Computed values

[PBEsol on HSE06 geometries] 4H-silicon carbide, (Oᵢ–P_C) defect complex, 4H polytype, charge 0, spin 1/2, on the quasi-cubic site of C, about C1 symmetry, nucleus: Si with 4 C at 1.88 to 1.90 Å, 2.69 Å from the atom with the most spin (remark: this charge is never the stable one; probably depends on the cell's size; sensitive to the k-mesh; rough, as it's sensitive to the k-mesh; the isotropic part lacks core polarization): ²⁹Si a_iso = -31.3 MHz, anisotropic ²⁹Si hyperfine constant b (A∥ = a + 2b) = -1.22 MHz